[PBEsol+SOC] β-Y2Si2O7 [C2/m], Re substituting for Si, 1 in 6: total spin magnetic moment of the cell = 0.907 μ_B, largest atomic spin magnetic moment = 0.677 μ_B, maximum magnitude of the site-projected orbital moment = 0.095 μ_B